Simulation summary

According to r2SCAN+rVV10, Rh_2 adsorbed on TMS-functionalized α-cristobalite SiO2(101) (2.4 O-TMS and 2.4 OH groups per nm²) (unreacted with the surface) (remark: this method missed its lab check; may include a change of the surface itself; an atom lies within the surface; the two forms lie at unlike depths, so it's no preference of shape; rests on an intact structure that is metastable against reacting with the surface) has an E_upright/heaped − E_flat of 0.99 eV.
According to r2SCAN+rVV10, Fe_3 on F-terminated TiN(111), F filling every site of the next N layer (unreacted with the surface) (remark: this method missed its lab check; rests on an intact structure that is metastable against reacting with the surface; an idealized termination) has an E_upright/heaped − E_flat of 0.12 eV.
According to DFT (PBEsol), a cluster of 4 Mn atoms on the clean β-Si3N4(0001) surface (unreacted with the surface) (remark: the same calculation in r2SCAN+rVV10 missed its lab check; an atom lies within the surface; its magnetic state differs between methods; the surface is metastable, as it has a lower form; the flat form isn't level) has an E_upright/heaped − E_flat of 0.86 eV.
At the DFT (PBEsol) level, Zn_5 on unpassivated Si(100) p(2×2) (buckled-dimer reconstruction) (unreacted with the surface) (remark: the same calculation in r2SCAN+rVV10 missed its lab check) shows an E_upright/heaped − E_flat of 0.73 eV.
According to rev-vdW-DF2, Sb_4/ZnO(10-10) (wurtzite, bare surface) (unreacted with the surface) (remark: the same calculation in r2SCAN+rVV10 missed its lab check; the flat form isn't level) has an E_upright/heaped − E_flat of 0.32 eV.
At the HSE06+D3(BJ)//r2SCAN+rVV10 level, a 2-atom Al cluster on monolayer 1T-SnS2 (unreacted with the surface) (remark: the same calculation in r2SCAN+rVV10 missed its lab check; rests on an intact structure that is metastable against reacting with the surface) shows an E_upright/heaped − E_flat of 0.72 eV.
According to RPBE, Ta_6 cluster adsorbed on Rh(111) (unreacted with the surface) (remark: the same calculation in r2SCAN+rVV10 missed its lab check; a larger cell may hold a lower, longer shape) has an E_upright/heaped − E_flat of 0.42 eV.
According to DFT (PBEsol), a 3-atom Pd cluster on monolayer MoSe2 (unreacted with the surface) (remark: the same calculation in r2SCAN+rVV10 missed its lab check) has an E_upright/heaped − E_flat of 1.68 eV.
According to DFT (PBEsol), a 5-atom Cu cluster on θ-TaN(0001), with a full layer of NH in the places of the next N (unreacted with the surface) (remark: the same calculation in r2SCAN+rVV10 missed its lab check; rests on an intact structure that is metastable against reacting with the surface; an idealized termination; the flat form isn't level) has an E_upright/heaped − E_flat of -0.57 eV.
At the rev-vdW-DF2 level, a 3-atom Sn cluster on 4H-SiC(0001), with one H on each top Si atom (unreacted with the surface) (remark: the same calculation in r2SCAN+rVV10 missed its lab check) shows an E_upright/heaped − E_flat of 0.02 eV.